Simulation summary

According to transition-state theory on optB88-vdW//r²SCAN+rVV10 (no better than guessing on published processes), the initial uptake of tetrakis(dimethylamido)hafnium after the inhibitor butylphosphonic acid (100 Pa; a layer with a one-molecule gap in each cell wherever it stays) on Si(100)-(2×1), with one H on each dimer atom versus amorphous HfO2 with 6.7 OH per nm² (precursor at 10 Pa) (remark: r2SCAN+rVV10 missed its lab check on sticking probabilities; first steps on ideal surfaces, not a film's selectivity; one patch of a glass that a learned potential made; the limits are for a further step that takes 1 s or no time; this approach missed its lab check on selectivity; uptake on HfO2 may be too high) has a lower-limit uptake-rate ratio of hydrogen-passivated silicon to HfO2 at 350 °C (log10 scale) of -13.7 and an upper bound on log10 of the ratio of the uptake rate on H-terminated Si to that on HfO2 at 350 °C of -12.1.